Computed values

Rb₂TlAuS₂ (C2/c, #15) / r²SCAN+rVV10 / bulk modulus 21 GPa
RbCrO₂ (R3̄m, #166) / DFT-r2SCAN / volume 13.0 Å³ per atom